First-principles data

rVV10 run on monoclinic PtTeF₂ in P2₁/m finished: bulk elastic modulus = 55 GPa
LDA run on orthorhombic ordered SrSe₀.₂₅Te₀.₇₅ in Cmmm finished: bulk elastic modulus = 42 GPa
PET-OMat-S (machine-learned potential) run on orthorhombic cadmium zinc telluride (Cd₂ZnTe₃) in Cmc2₁ finished: bulk elastic modulus = 37 GPa
rev-vdW-DF2 run on tetragonal aluminium thiophosphate in I-4 finished: bulk elastic modulus = 29 GPa